## amorphous InGaZnO4, In atom (bonded to 5 O; 2.93 Å from the defect) at interstitial H (charge -1; as a hydroxyl; nearest metals Ga at 2.4 Å, In at 2.5 Å, In at 2.7 Å, In at 2.9 Å and In at 3.1 Å)
HSE06 on r2SCAN geometries results
remark: such values missed their lab check, which had only other elements; a learned potential made the glass; metals trap two of the electrons, and in HSE06 such forms are almost never as stable as charge +1; includes a lasting rearrangement of the glass; the sign means little, as η is near 1
quadrupole coupling C_Q of ¹¹⁵In: -146 MHz